DFT results

According to HSE06, a nitrogen substitutional on oxygen paired with an oxygen-site vacancy (NO–VO) in monoclinic hafnium dioxide (space group No. 14) (3-fold Hf-coordinated O site (mean distance 2.08 Å) and 3-fold Hf-coordinated O site (mean distance 2.08 Å), total magnetic moment 0 μB for q = +3 and 1 μB for q = +2, metastable configuration for q = +2) (remark: one charge is never the lowest (negative U); such values missed their lab check) has a Franck–Condon relaxation energy in charge state +3 after a vertical transition from charge state +2 of 1.23 eV, a Huang–Rhys factor for lattice relaxation after the charge-state change +2 → +3, evaluated in charge state +3 of 42, an effective mode energy in charge state +3, one-dimensional +3/+2 configuration coordinate of 25 meV, a Franck–Condon relaxation energy in charge state +2 after a vertical transition from charge state +3 of 1.19 eV, a Huang–Rhys factor for lattice relaxation after the charge-state change +3 → +2, evaluated in charge state +2 of 40 and an effective mode energy in charge state +2, one-dimensional +3/+2 configuration coordinate of 25 meV.
According to r²SCAN, a cobalt substitutional on silicon (CoSi) in 3C-silicon carbide (net magnetization 0 μB (q = +1), 1 μB (q = 0)) (remark: such values missed their lab check) has a Franck–Condon relaxation energy in charge state +1 after a vertical transition from charge state 0 of 0.29 eV, a Huang–Rhys factor for lattice relaxation after the charge-state change 0 → +1, evaluated in charge state +1 of 4.4, an effective mode energy in charge state +1, one-dimensional +1/0 configuration coordinate of 57 meV, a Franck–Condon relaxation energy in charge state 0 after a vertical transition from charge state +1 of 0.31 eV, a Huang–Rhys factor for lattice relaxation after the charge-state change +1 → 0, evaluated in charge state 0 of 4.5 and an effective mode energy in charge state 0, one-dimensional +1/0 configuration coordinate of 59 meV.
According to DD-r²SCAN, a phosphorus substitutional on oxygen (PO) in β-gallia (O site, CN = 3 (Ga), d_avg = 1.91 Å, M = 0 μB (q = +3), 1 μB (q = +2), metastable at q = +3) (remark: it has rearranged away from the named sites; a lower electronic state was found; one charge is never the lowest (negative U); such values missed their lab check) has a Franck–Condon relaxation energy in charge state +3 after a vertical transition from charge state +2 of 2.59 eV.
According to HISS, F on O's site in alpha-Al2O3 (space group R-3c) (net spin 0 μB at charge +1 and 1 μB at charge 0) (remark: one charge is never the lowest (negative U); from an extrapolated curve; such values missed their lab check) has a Franck–Condon relaxation energy in charge state 0 after a vertical transition from charge state +1 of 2.50 eV and a Huang–Rhys factor for lattice relaxation after the charge-state change +1 → 0, evaluated in charge state 0 of 43.
According to r²SCAN, substitutional aluminum paired with substitutional sulfur (AlGe–SGe) in germanium (Ge) (net magnetization 1 μB (q = 0), 0 μB (q = -1)) (remark: it has rearranged away from the named sites; one charge would lose its carrier to a band; depends on the cell's size; from an extrapolated curve; such values missed their lab check) has a Franck–Condon relaxation energy in charge state 0 after a vertical transition from charge state -1 of 0.56 eV and a Franck–Condon relaxation energy in charge state -1 after a vertical transition from charge state 0 of 0.00 eV.
According to DD-RSH-CAM, interstitial N in HfZrO4 (space group P21) (an ordered alloy) (remark: a lower state may be missing; this method missed its lab check on levels) has a dFC (hole capture, initial charge state -1) of 1.81 eV and a peak emission energy Eem for hole capture at charge -1 (if radiative) of 1.64 eV.
At the DD-r²SCAN level, a gold substitutional on zinc (AuZn) in zinc(II) selenide (ZnSe) (net magnetization 2 μB (q = +1), 1 μB (q = 0)) (remark: from an extrapolated curve; such values missed their lab check) shows a Franck–Condon relaxation energy in charge state +1 after a vertical transition from charge state 0 of 0.21 eV and a Huang–Rhys factor for lattice relaxation after the charge-state change 0 → +1, evaluated in charge state +1 of 25.
At the HISS level, a nitrogen substitutional on arsenic paired with an arsenic-site vacancy (NAs–VAs) in gallium(III) arsenide (GaAs) (spin state with total moment 1 μB for defect charge 0 and 0 μB for defect charge -1, metastable form of the defect at charge 0) (remark: one charge is never the lowest (negative U); such values missed their lab check) shows a Franck–Condon relaxation energy in charge state 0 after a vertical transition from charge state -1 of 0.78 eV and a Franck–Condon relaxation energy in charge state -1 after a vertical transition from charge state 0 of 0.56 eV.
According to HSE06, an oxygen substitutional on nitrogen paired with a nitrogen-site vacancy (ON–VN) in beta-silicon nitride (3-fold Si-coordinated N site (mean distance 1.73 Å) and 3-fold Si-coordinated N site (mean distance 1.74 Å), total magnetic moment 0 μB for q = +2 and 1 μB for q = +1, metastable configuration for q = +1) (remark: one charge is never the lowest (negative U); the pair isn't bound at some charges; such values missed their lab check) has a Franck–Condon relaxation energy in charge state +2 after a vertical transition from charge state +1 of 0.92 eV, a Huang–Rhys factor for lattice relaxation after the charge-state change +1 → +2, evaluated in charge state +2 of 18, an effective mode energy in charge state +2, one-dimensional +2/+1 configuration coordinate of 43 meV, a Franck–Condon relaxation energy in charge state +1 after a vertical transition from charge state +2 of 0.91 eV, a Huang–Rhys factor for lattice relaxation after the charge-state change +2 → +1, evaluated in charge state +1 of 19 and an effective mode energy in charge state +1, one-dimensional +2/+1 configuration coordinate of 41 meV.
According to HISS, Zn on Sn's site in rutile SnO2 (space group P42/mnm) (net spin 1 μB at charge -1 and 0 μB at charge -2) (remark: such values missed their lab check) has a Franck–Condon relaxation energy in charge state -1 after a vertical transition from charge state -2 of 1.38 eV, a Huang–Rhys factor for lattice relaxation after the charge-state change -2 → -1, evaluated in charge state -1 of 44, an effective mode energy in charge state -1, one-dimensional -1/-2 configuration coordinate of 27 meV, a Franck–Condon relaxation energy in charge state -2 after a vertical transition from charge state -1 of 1.44 eV, a Huang–Rhys factor for lattice relaxation after the charge-state change -1 → -2, evaluated in charge state -2 of 41 and an effective mode energy in charge state -2, one-dimensional -1/-2 configuration coordinate of 31 meV.
At the HSE06 level, an iron substitutional on gallium paired with a native nitrogen interstitial (Fe_{Ga}–N_{i}) in gallium(III) nitride (GaN) (net magnetization 4 μB (q = 0), 3 μB (q = -1)) (remark: such values missed their lab check) shows a Franck–Condon relaxation energy in charge state 0 after a vertical transition from charge state -1 of 0.47 eV, a Huang–Rhys factor for lattice relaxation after the charge-state change -1 → 0, evaluated in charge state 0 of 13, an effective mode energy in charge state 0, one-dimensional 0/-1 configuration coordinate of 29 meV, a Franck–Condon relaxation energy in charge state -1 after a vertical transition from charge state 0 of 0.50 eV, a Huang–Rhys factor for lattice relaxation after the charge-state change 0 → -1, evaluated in charge state -1 of 12 and an effective mode energy in charge state -1, one-dimensional 0/-1 configuration coordinate of 34 meV.
According to HSE06, substitutional tin paired with an interstitial chlorine atom (Sn_{Si}–Cl_{i}) in silicon (Si) (net magnetization 0 μB (q = +1), 1 μB (q = 0)) (remark: the pair isn't bound at some charges; depends on the cell's size; from an extrapolated curve; such values missed their lab check) has a Franck–Condon relaxation energy in charge state 0 after a vertical transition from charge state +1 of 0.03 eV and a Huang–Rhys factor for lattice relaxation after the charge-state change +1 → 0, evaluated in charge state 0 of 2.4.